With DFT (r2SCAN), we obtain for Li2Si2O5 [Ccc2] (remark: signs depend on the cell's orientation) a piezoelectric polarisation per unit strain, e15 of 0.20 C/m2, a piezoelectric polarisation per unit strain, e24 of 0.14 C/m2, a piezoelectric polarisation per unit strain, e31 of 0.39 C/m2, a piezoelectric polarisation per unit strain, e32 of 0.31 C/m2 and a piezoelectric polarisation per unit strain, e33 of -0.63 C/m2.
With r2SCAN+U and HSE06, we obtain for Mn2Zn4K2Si4O15 [Imm2] (remark: signs depend on the cell's orientation) a piezoelectric polarisation per unit strain, e15 of 0.01 C/m2, a piezoelectric polarisation per unit strain, e24 of 0.02 C/m2, a piezoelectric polarisation per unit strain, e31 of 0.17 C/m2, a piezoelectric polarisation per unit strain, e32 of 0.13 C/m2 and a piezoelectric polarisation per unit strain, e33 of 0.02 C/m2.
With r2SCAN+U and HSE06, we obtain for Ca2CrVO7 [Cm] (remark: signs depend on the cell's orientation) a piezoelectric polarisation per unit strain, e31 of 0.07 C/m2, a piezoelectric polarisation per unit strain, e32 of -0.04 C/m2, a piezoelectric polarisation per unit strain, e33 of -0.01 C/m2 and a piezoelectric polarisation per unit strain, e35 of -0.01 C/m2.
With DFT (r2SCAN), we obtain for clinobarylite (Be2BaSi2O7) (remark: signs depend on the cell's orientation) a piezoelectric polarisation per unit strain, e15 of 0.04 C/m2, a piezoelectric polarisation per unit strain, e24 of -0.01 C/m2, a piezoelectric polarisation per unit strain, e31 of 0.32 C/m2, a piezoelectric polarisation per unit strain, e32 of 0.28 C/m2 and a piezoelectric polarisation per unit strain, e33 of 0.77 C/m2.
Calculations on GaAgTeS [Cc] with r2SCAN+rVV10 and r2SCAN (remark: signs depend on the cell's orientation) yield a piezoelectric polarisation per unit strain, e31 of 0.08 C/m2, a piezoelectric polarisation per unit strain, e32 of -0.02 C/m2, a piezoelectric polarisation per unit strain, e33 of 0.04 C/m2 and a piezoelectric polarisation per unit strain, e35 of 0.11 C/m2.
Calculations on BiAl2P [I-42d] with r2SCAN+rVV10 and r2SCAN (remark: signs depend on the cell's orientation) yield a piezoelectric polarisation per unit strain, e14 of 0.11 C/m2 and a piezoelectric polarisation per unit strain, e36 of 0.13 C/m2.
With r2SCAN and HSE06, we obtain for SrLaZnRuO6 [Pc] (remark: signs depend on the cell's orientation) a piezoelectric polarisation per unit strain, e31 of -0.05 C/m2, a piezoelectric polarisation per unit strain, e32 of 0.10 C/m2, a piezoelectric polarisation per unit strain, e33 of 0.19 C/m2 and a piezoelectric polarisation per unit strain, e35 of -0.07 C/m2.
With DFT (r2SCAN), we obtain for α-AlCuCl4 (remark: signs depend on the cell's orientation) a piezoelectric polarisation per unit strain, e14 of 0.08 C/m2 and a piezoelectric polarisation per unit strain, e36 of 0.08 C/m2.
With r2SCAN+U and HSE06, we obtain for NbMnLaSrO6 [Pc] (remark: signs depend on the cell's orientation) a piezoelectric polarisation per unit strain, e11 of -0.30 C/m2, a piezoelectric polarisation per unit strain, e12 of -0.08 C/m2, a piezoelectric polarisation per unit strain, e13 of -0.07 C/m2, a piezoelectric polarisation per unit strain, e15 of 0.21 C/m2, a piezoelectric polarisation per unit strain, e24 of -0.40 C/m2 and a piezoelectric polarisation per unit strain, e26 of -0.19 C/m2.
Calculations on MgZnTe2 [R3m] with r2SCAN+rVV10 and r2SCAN (remark: signs depend on the cell's orientation) yield a piezoelectric polarisation per unit strain, e15 of -0.05 C/m2, a piezoelectric polarisation per unit strain, e22 of -0.02 C/m2, a piezoelectric polarisation per unit strain, e31 of -0.04 C/m2 and a piezoelectric polarisation per unit strain, e33 of 0.04 C/m2.
With DFT (r2SCAN), we obtain for NbCa5N5 [Cm] (remark: signs depend on the cell's orientation) a piezoelectric polarisation per unit strain, e11 of 0.54 C/m2, a piezoelectric polarisation per unit strain, e12 of -0.34 C/m2, a piezoelectric polarisation per unit strain, e13 of 0.04 C/m2, a piezoelectric polarisation per unit strain, e15 of -0.10 C/m2, a piezoelectric polarisation per unit strain, e24 of 0.13 C/m2 and a piezoelectric polarisation per unit strain, e26 of -0.39 C/m2.
Calculations on AlBiBa2S5 [Cmc21] with r2SCAN+rVV10 and r2SCAN (remark: signs depend on the cell's orientation) yield a piezoelectric polarisation per unit strain, e15 of 0.34 C/m2, a piezoelectric polarisation per unit strain, e24 of -0.06 C/m2, a piezoelectric polarisation per unit strain, e31 of 0.07 C/m2, a piezoelectric polarisation per unit strain, e32 of 0.26 C/m2 and a piezoelectric polarisation per unit strain, e33 of -0.04 C/m2.